Compound; Case; Method; Remark; Pt–C distance in the transition state, breaking bond [angstrom]; net adsorbate charge at the transition state from Bader analysis [e]; Change in forward activation energy on including zero-point energy [eV]
reaction PtCl2(CO)2* → PtCl2(CO)* + CO* on Si-terminated PtSi(011) (axes b < a < c) precovered with 5.7 Cl per nm²; 1.58 nm² cell; rev-vdW-DF2; "the saddle has no imaginary mode on a rigid slab; the surface itself rearranges; the layer rearranges into a higher form than its reference, and a lower one may exist"; 2.81; -1.40; -0.05
the reaction Pt(cyclo[CCHCHCHCH])* → Pt* + cyclo[CCHCHCHCH]* on Pt(111); -; rev-vdW-DF2; the saddle has no imaginary mode on a rigid slab; 2.75; -0.07; -0.03